{"formula": "O13 Pb4 Sn2 Ta2", "sg": "C2221", "xc": "HSE", "calculated Eg [eV]": 2.62}
{"formula": "Au3 S2 Tl1", "sg": "Ima2", "xc": "HSE", "calculated Eg [eV]": 1.20}
{"formula": "BaCaCd2Sn2P4", "sg": "R3m", "xc": "r²SCANh", "calculated Eg [eV]": 0.55}
{"formula": "Ag1 Al2 In1 Li2 Pd2 Ti3", "sg": "Imm2", "xc": "B3LYP", "calculated Eg [eV]": 1.17}
{"formula": "ordered ZnTe0.75S0.25", "sg": "Pmc21", "xc": "r²SCANh", "calculated Eg [eV]": 2.37}
{"formula": "Cs2PdSe16", "sg": "P-4b2", "xc": "HSE", "calculated Eg [eV]": 1.62}
{"formula": "Ba9Cd4Sb8Te", "sg": "Pbam", "xc": "HSE", "calculated Eg [eV]": 0.50}
{"formula": "Ag1 Rh1 Sm2", "sg": "Fm-3m", "xc": "r²SCAN", "remark": "4f levels left out", "calculated Eg [eV]": 0.00}
{"formula": "ordered Ir2Te0.5Se2.5", "sg": "P21212", "xc": "HSE", "calculated Eg [eV]": 0.70}
{"formula": "O4 Pt1 Zr1", "sg": "Cmmm", "xc": "DD-RSH-CAM with spin-orbit coupling", "calculated Eg [eV]": 2.85}
{"formula": "Pt16 S17 Sn15", "sg": "R3", "xc": "HSE", "calculated Eg [eV]": 0.74}
{"formula": "MnCrNbO6", "sg": "P312", "xc": "r²SCAN", "calculated Eg [eV]": 1.58}